{"compound": "orthorhombic Cu2HgGeS2Se2", "space_group": "Fmm2", "method": "DFT (PBEsol)", "volume [Å³ per atom]": 21.1}